formula, symmetry, case, method, result
TiSnO₃ (titanium tin oxide), P-31m, -, HSE06 hybrid DFT, calculated Eg^dir 3.56 eV
Pd₃Ag₅Cd₈ intermetallic, Pm-3m, -, "r2SCAN, from the optical spectrum", intraband plasma frequency 8.17 eV
NaZnInTe3, Cc, start: r²SCAN, G0W0 from r2SCAN, "minimum direct gap from r²SCAN-based G₀W₀ 2.38 eV; ΔEg (direct minus fundamental, G0W0 from r²SCAN) 0.00 eV"
Mg₆GaAl₂ intermetallic, P-62m, -, r2SCAN meta-GGA, theoretical density 2.48 g/cm3; signed distance to the hull of all other phases (positive above) 20 meV/atom; E_coh per atom 2.30 eV/atom; density of states at the Fermi energy 0.34 per eV per atom
Rb2PbF4, I4/mmm, -, r2SCAN+rVV10, magnetic moment 0.00 μ_B/atom
rubidium tetrathiotungstate (Rb₂WS₄), Pnma, -, r2SCAN meta-GGA, magnetic moment 0.00 μ_B/atom
KTaW₂O₉ (potassium tantalum tungsten oxide), C2, -, r2SCAN meta-GGA, E_f -2.57 eV/atom
BaSbO₃, R-3, -, r2SCAN+rVV10, magnetic moment 0.00 μ_B/atom